First-principles data

crystal	symmetry	system	functional	remark	result	experiment
15R-ZnS	-	-	DFT-r2SCAN	-	calculated band gap Eg 2.75 eV	ZnS (β, F-43m): band gap = 3.54 eV (300 K)
BeZrIrAl	F-43m	-	DFT-r2SCAN	-	incompressibility 176 GPa	-
SnPt3S8	C2/m	-	r2SCAN+rVV10	doubtful	harmonic mean of the directional hole effective masses 0.944 m₀	-
BaSi7P10	P1	+1.6% biaxial strain in the (001) plane, other dimensions held	DFT-PBEsol	-	calculated band gap Eg 0.68 eV	-